* CaMoF5 (space group C2/c): r²SCAN+U electron density of states mass 2.0 m_e, effective density of conduction states at 300 K 7.1e+19 per cm³, distance to the next conduction band of its spin 0.74 eV, distance to the conduction bottom of the other spin 0.33 eV, hole mass 4.5 m_e, hole density of states mass 4.9 m_e